Calculated properties

* diamond cubic Si (Fd-3m), interstitial Rh, in its lowest form at each charge: DFT-HSE06 (+/0) CTL above the VBM 0.18 eV, pressure dependence of the (+1/0) level above E_V, d(E_T − E_V)/dP -6 meV/GPa, pressure coefficient of the (+1/0) transition level relative to the conduction band, as depth below the CBM -12 meV/GPa
* reaction MoCp(CO)2* → Mo(CO)2* + (Cp)* on Mo(110) precovered with 11.4 O per nm², periodic surface cell of 1.75 square nanometres: RPBE//rev-vdW-DF2 (remark: this method puts whole depositions too far uphill; the layer rearranges into a higher form than its reference, and a lower one may exist; the layer has a lower arrangement that the search missed) reaction energy for separately adsorbed reactants and products 2.18 eV